Computed values

compound  symmetry  system  theory  E_vac − E_VBM [eV]
HfSiC2  R3m, No. 160  (11-20) face, 9.8-Å-thick slab  HSE06@PBE  4.14